Task: estimate the r²SCAN result for orthorhombic Ni8GaGe2 in Immm.
Answer: bulk modulus 190 GPa

Task: estimate the r²SCAN result for monoclinic Ce5C6Br3 in C2/m.
Answer: mean atomic volume 21.5 Å3/atom